Calculated properties

Task: estimate the HISS result for Si replacing Ga near the interface of Si3N4 on the polar GaN surfaces (0.8 Å into the GaN from interface 1, the Ga face, (0001), of GaN against Si3N4) (remark: one site in one model; one charge is only metastable; the same calculation in HSE06 missed its lab check).
Answer: transition level above valence band of GaN (+1/0) 4.12 eV and transition level above valence band of GaN (0/-1) 4.35 eV

Q: What does DFT-HSE06 give for interstitial H near SiO2 on polar GaN faces (4.8 Å into the GaN from interface 2, the N face, (000-1), of GaN against SiO2, bonded to 1 N at charge +1, bonded to 3 Ga at charge -1) (remark: one site in one model; one charge is only metastable; this method missed its lab check)?
A: The transition level above valence band of GaN (+1/0) is 3.69 eV, the transition level below conduction band of GaN (+1/0) is -0.48 eV, the transition level above valence band of amorphous SiO2 (+1/0) is 4.76 eV and the transition level below conduction band of amorphous SiO2 (+1/0) is 2.71 eV.

Q: What does DFT-r2SCAN give for V_Ga close to the coherent Al0.25Ga0.75N/GaN(0001) heterointerface, Al0.25Ga0.75N strained to GaN (1.0 Å into the Al0.25Ga0.75N from interface 2, the N face, (000-1), of GaN against Al0.25Ga0.75N, at a site bonded to 4 N) (remark: one site in one model; the same calculation in HSE06 missed its lab check)?
A: The transition level above valence band of GaN (0/-1) is 0.91 eV, the transition level above valence band of GaN (-1/-2) is 1.28 eV and the transition level above valence band of GaN (-2/-3) is 1.66 eV.

Task: estimate the HISS result for a V_N–F pair near the Al2O3/GaN(0001) heterointerface (6.2 Å into the GaN from interface 2, the N face, (000-1), of GaN against Al2O3) (remark: one site in one model; a metastable level in HSE06; the same calculation in HSE06 missed its lab check).
Answer: transition level above valence band of GaN (+2/+1) 3.32 eV and transition level above valence band of GaN (+1/0) 2.84 eV

Task: estimate the DFT-r2SCAN result for a V_N–F pair near the Al2SiO5/GaN(0001) heterointerface (1.5 Å into the GaN from interface 1, the Ga face, (0001), of GaN against Al2SiO5) (remark: one site in one model; its depth differs with its charge; the same calculation in HSE06 missed its lab check).
Answer: transition level above valence band of GaN (+2/0) 1.64 eV